Relaxed structures from a DFT study of the reaction AlH3(N(CH3)3)* → AlH2(N(CH3)3)* + H* on Al-terminated θ-CuAl2(001) precovered with 1.1 hfac per nm²

They can include metastable forms and reference structures, such as a clean host or a free molecule. Learned potentials proposed many of the starting structures, and made any amorphous part.

A slab (Al80C10Cu30F12H2O4), relaxed in rev-vdW-DF2 with the first 60 atoms held:
138
Lattice="13.5152 0 0 0 13.5152 0 0 0 25" pbc="T T F"
Al 2.275 0.068 6
Al 5.474 0.428 6
Al 13.447 2.275 6
Al 3.131 2.635 6
Al 7.681 2.771 6
Al 10.88 3.131 6
Al 5.338 4.978 6
Al 8.537 5.338 6
Al 13.087 5.474 6
Al 2.771 5.834 6
Al 10.744 7.681 6
Al 0.428 8.041 6
Al 4.978 8.177 6
Al 8.177 8.537 6
Al 2.635 10.384 6
Al 5.834 10.744 6
Al 10.384 10.88 6
Al 0.068 11.24 6
Al 8.041 13.087 6
Al 11.24 13.447 6
Cu 0 0 7.218
Cu 9.461 1.352 7.218
Cu 5.406 2.703 7.218
Cu 1.352 4.055 7.218
Cu 10.812 5.406 7.218
Cu 6.758 6.758 7.218
Cu 2.703 8.109 7.218
Cu 12.164 9.461 7.218
Cu 8.109 10.812 7.218
Cu 4.055 12.164 7.218
Al 3.987 0.924 8.435
Al 7.186 1.284 8.435
Al 11.736 1.419 8.435
Al 1.419 1.779 8.435
Al 9.393 3.627 8.435
Al 12.591 3.987 8.435
Al 3.627 4.122 8.435
Al 6.826 4.482 8.435
Al 1.284 6.33 8.435
Al 4.482 6.69 8.435
Al 9.033 6.826 8.435
Al 12.232 7.186 8.435
Al 6.69 9.033 8.435
Al 9.889 9.393 8.435
Al 0.924 9.529 8.435
Al 4.122 9.889 8.435
Al 12.096 11.736 8.435
Al 1.779 12.096 8.435
Al 6.33 12.232 8.435
Al 9.529 12.591 8.435
Cu 0 0 9.653
Cu 9.461 1.352 9.653
Cu 5.406 2.703 9.653
Cu 1.352 4.055 9.653
Cu 10.812 5.406 9.653
Cu 6.758 6.758 9.653
Cu 2.703 8.109 9.653
Cu 12.164 9.461 9.653
Cu 8.109 10.812 9.653
Cu 4.055 12.164 9.653
Al 7.704 2.822 10.725
Al 13.112 5.497 10.749
Al 2.299 0.109 10.767
Al 13.421 2.304 10.848
Al 5.322 4.97 10.828
Al 2.789 5.815 10.792
Al 10.701 7.674 10.823
Al 0.44 8.033 10.827
Al 8.178 8.521 10.799
Al 2.627 10.399 10.824
Al 5.822 10.684 10.779
Al 10.379 10.843 10.837
Al 0.086 11.236 10.807
Al 7.989 13.128 10.817
Al 11.224 13.392 10.767
Al 5.455 0.449 10.893
Al 3.162 2.642 10.879
Al 10.862 3.147 10.902
Al 8.568 5.348 10.885
Al 4.986 8.13 10.851
Cu 13.506 0.018 12.122
Cu 9.481 1.346 12.12
Cu 5.408 2.692 12.085
Cu 10.809 5.4 12.101
Cu 2.7 8.111 12.137
Cu 12.156 9.428 12.136
Cu 8.1 10.825 12.138
Cu 4.093 12.169 12.118
Cu 1.404 3.995 12.169
Cu 6.783 6.713 12.169
Al 11.759 1.434 13.044
Al 1.613 1.649 13.031
Al 6.962 4.391 13.021
Al 12.342 7.132 13.038
Al 9.801 9.201 13.043
Al 4.233 9.842 13.048
Al 6.377 12.297 13.029
Al 9.655 12.539 13.024
Al 12.692 4.219 13.144
Al 1.33 6.288 13.12
Al 4.403 6.501 13.051
Al 6.717 8.996 13.127
Al 0.949 9.648 13.076
Al 12.124 11.712 13.116
Al 1.819 12.146 13.103
Al 7.312 1.607 13.186
Al 4.089 0.861 13.4
Al 9.467 3.583 13.398
Al 3.65 3.969 13.383
Al 9.014 6.682 13.391
O 6.674 0.205 14.265
O 12.047 2.862 14.278
C 5.414 0.65 14.998
O 3.9 3.256 15.035
C 10.79 3.335 14.993
O 9.265 5.908 15.02
F 10.533 0.982 15.432
F 5.223 11.805 15.419
C 10.351 5.697 15.75
C 5.738 1.895 15.753
C 4.99 3.025 15.751
C 11.115 4.578 15.751
F 5.859 5.238 15.836
F 11.216 7.912 15.863
C 10.485 2.238 16.004
C 5.148 13.055 16.005
H 6.586 1.851 16.442
H 11.956 4.535 16.448
F 9.239 2.393 16.511
F 3.908 13.173 16.529
C 5.408 4.204 16.626
C 10.736 6.876 16.636
F 6.025 13.013 17.038
F 11.345 2.183 17.05
F 4.364 4.686 17.333
F 9.672 7.358 17.307
F 6.401 3.911 17.486
F 11.701 6.583 17.53
